1. amorphous phase of GeSe₂, reaction Ge-Se + NH3 → Ge-NH2 + H-Se of one molecule with one Ge-Se bond, at one 2.38 Å bond picked as typical, with the attacked Ge bonded to 4 Se, and the leaving Se to 2 Ge at an angle of 80° to the bond: r²SCAN on r²SCAN+rVV10 geometries (remark: not checked against measurements; a learned potential made the glass) energy of the molecule beside the bond before it reacts (relative to the free gas and the empty glass) -0.31 eV
2. Si-rich a-SiN:H with 13 at.% H (Si₅₂N₅₆H₁₆ model), reaction Si-H + HCl → Si-Cl + H2 of one molecule with one Si-H bond, at one 1.49 Å bond picked as typical, with the attacked Si bonded to 1 H, 1 N and 2 Si, and the leaving H to 1 Si: r²SCAN+rVV10 (remark: not checked against measurements; the glass is a bond-switching model) energy of the molecule beside the bond before it reacts (relative to the free gas and the empty glass) -0.10 eV
3. amorphous phase of InGaZnO₄, reaction Zn-O + H2 → Zn-H + H-O of one molecule with one Zn-O bond, at one 2.05 Å bond picked as typical, with the attacked Zn bonded to 5 O, and the leaving O to 2 In and 2 Zn at angles of 94°, 101° and 118° to the bond: r²SCAN on r²SCAN+rVV10 geometries (remark: not checked against measurements; a learned potential made the glass; the search is unsure in glasses with a metal) energy of the molecule beside the bond before it reacts (relative to the free gas and the empty glass) 1.34 eV
4. amorphous Na2Si2O5, reaction Na-O + H2 → Na-H + H-O of one molecule with one Na-O bond, at one 2.34 Å bond picked for a low transition state and for a low product, with the attacked Na bonded to 4 O, and the leaving O to 1 Si and 3 Na at angles of 101°, 104° and 135° to the bond: r²SCAN on r²SCAN+rVV10 geometries (remark: not checked against measurements; a learned potential made the glass; the search is unsure in glasses with a metal) energy of the molecule beside the bond before it reacts (relative to the free gas and the empty glass) -0.05 eV
5. amorphous phase of Si₄O₅N₂, reaction Si-N + HCl → Si-Cl + H-N of one molecule with one Si-N bond, at one 1.71 Å bond picked as typical, with the attacked Si bonded to 1 O and 3 N, and the leaving N to 3 Si at angles of 113° and 119° to the bond: r²SCAN on r²SCAN+rVV10 geometries (remark: not checked against measurements; a learned potential made the glass) energy of the molecule beside the bond before it reacts (relative to the free gas and the empty glass) 0.38 eV
6. amorphous Si₄₀C₄₄H₆₀ (SiC:H, [H] = 42 at.%), reaction Si-C + H2S → Si-SH + H-C of one molecule with one Si-C bond, at one 1.9 Å bond picked as typical, with the attacked Si bonded to 4 C, and the leaving C to 2 H and 2 Si at angles of 106°, 108° and 109° to the bond: PBE0-D3(BJ) on r²SCAN+rVV10 geometries (remark: not checked against measurements; the glass is a bond-switching model) energy of the molecule beside the bond before it reacts (relative to the free gas and the empty glass) 0.27 eV
7. amorphous phase of La₂Hf₂O₇, reaction La-O + NH3 → La-NH2 + H-O of one molecule with one La-O bond, at one 2.43 Å bond picked for a low transition state, with the attacked La bonded to 5 O, and the leaving O to 1 Hf and 2 La at angles of 118° and 129° to the bond: r²SCAN+rVV10 (remark: not checked against measurements; a learned potential made the glass; other bonds change too; the search is unsure in glasses with a metal) energy of the molecule beside the bond before it reacts (relative to the free gas and the empty glass) -0.10 eV
8. amorphous Ta3N5, reaction Ta-N + CH3OH → Ta-OCH3 + H-N of one molecule with one Ta-N bond, at one 2.11 Å bond picked for a low transition state, with the attacked Ta bonded to 6 N, and the leaving N to 4 Ta at angles of 95°, 119° and 148° to the bond: rev-vdW-DF2 on r²SCAN+rVV10 geometries (remark: not checked against measurements; a learned potential made the glass; other bonds change too; the search is unsure in glasses with a metal) energy of the molecule beside the bond before it reacts (relative to the free gas and the empty glass) 0.74 eV
9. amorphous phase of Ga₂O₃, reaction Ga-O + H2 → Ga-H + H-O of one molecule with one Ga-O bond, at one 1.79 Å bond picked for a low transition state, with the attacked Ga bonded to 4 O, and the leaving O to 2 Ga at an angle of 103° to the bond: PBE0-D3(BJ) on r²SCAN+rVV10 geometries (remark: not checked against measurements; a learned potential made the glass; other bonds change too; the search is unsure in glasses with a metal; includes a lasting rearrangement of the glass) energy of the molecule beside the bond before it reacts (relative to the free gas and the empty glass) 0.16 eV
10. fluorosilicate glass (SiOF) with 7% F (modelled as Si36F8O68), reaction Si-F + H2S → Si-SH + HF of one molecule with one Si-F bond, at one 1.58 Å bond picked for a low transition state, with the attacked Si bonded to 1 F and 3 O, and the leaving F to 1 Si: rev-vdW-DF2 on r²SCAN+rVV10 geometries (remark: not checked against measurements; the glass is a bond-switching model) energy of the molecule beside the bond before it reacts (relative to the free gas and the empty glass) -0.46 eV
11. amorphous Y2Si2O7, reaction Si-O + NH3 → Si-NH2 + H-O of one molecule with one Si-O bond, at one 1.64 Å bond picked as typical, with the attacked Si bonded to 4 O, and the leaving O to 2 Si and 1 Y at angles of 101° and 121° to the bond: r²SCAN on r²SCAN+rVV10 geometries (remark: not checked against measurements; a learned potential made the glass; other bonds change too; the search is unsure in glasses with a metal; includes a lasting rearrangement of the glass) energy of the molecule beside the bond before it reacts (relative to the free gas and the empty glass) 2.47 eV
12. amorphous phase of GeS₂, reaction Ge-S + H2S → Ge-SH + H-S of one molecule with one Ge-S bond, at one 2.22 Å bond picked as typical, with the attacked Ge bonded to 4 S, and the leaving S to 2 Ge at an angle of 106° to the bond: PBE0-D3(BJ) on r²SCAN+rVV10 geometries (remark: not checked against measurements; a learned potential made the glass) energy of the molecule beside the bond before it reacts (relative to the free gas and the empty glass) -0.53 eV